Q: What does r²SCAN give for RbKAgSb (Ama2)?
A: The mean distance from K to its 15 nearest neighbours is 3.983 Å.